First-principles data

| Formula | Space group | System | Functional | Remark | Result |
|---|---|---|---|---|---|
| zinc-blende GaP | F-43m | Co-for-Ga substitution, charge -1, 3 unpaired electrons, no free-carrier scattering, 1e20 defects/cm³ | HSE06 (partly with r2SCAN force constants) + T-matrix and Boltzmann transport | the same calculation in r2SCAN missed its lab check on dopants that give free carriers; the defect's scattering is probably a little low; leaves out scattering by the defect's spin or reorientation; the change in the bonds probably reaches beyond the atoms calculated | κL reduction at 300 K 20 %; defect-induced thermal resistivity at 300 K 2.2 m K/kW |
| β-Si3N4(0001) with 6.0 NH2 and 6.0 NH per nm² | - | reaction N-H* + Ti(NMe2)4 → N-Ti(NMe2)3* + HNMe2 (first ligand exchange), 1.50 nm² cell | RPBE//r2SCAN+rVV10 | not checked against measurements | pre-reaction adsorption energy, negative when bound 0.59 eV; ΔE_rxn from the separated reactants to the separated products 0.66 eV; reaction energy at the most stable site found, from separated reactants to separated products 0.72 eV; ΔE_rxn from the separated reactants to the adsorbed products, prior to desorption 2.21 eV |
| clean (0001) surface of ruthenium | - | reaction HfCp(NMe2)3 → C11H22HfN3* + H* (by C-H scission; HfCp(NMe2)3 = (cyclopentadienyl)tris(dimethylamido)hafnium) at a full inhibitor layer of 2,2,6,6-tetramethyl-3,5-heptanedione (enol) (bound by Hthd → C11H19O2* + ½ H2; 1.9 per nm²), less one molecule per cell,, 1.57 nm² cell | optB88-vdW//r2SCAN+rVV10 | not checked against measurements; the inhibitors move aside, over an unknown barrier | transition-state energy referenced to the reactants at infinite separation -1.28 eV; ETS − EIS, with the adsorbed state as initial state (IS) 0.78 eV; inhibitor-induced shift in transition-state energy (inhibited minus uninhibited surface, each at its best site) 0.90 eV; reaction energy to the adsorbed products, relative to the separated reactants -2.21 eV |
| aqueous-phase oxidation of Ga(OH)2(H2O)-PH2 (a model cluster for GaP) with Br2 at the Ga-P bond | - | 3 further explicit waters, etchant at 1 mol/L, multistep oxidation | PBE0-D3(BJ)/SMD//B3LYP-D4 | this method missed its lab check; no saddle was found, so a constrained structure stands in for it; includes the metal's uptake of water; the metal may hold too few waters | Gibbs free energy of TS2 (P–Br bond formation) relative to the separated reactants at 25 °C -148.1 kJ/mol |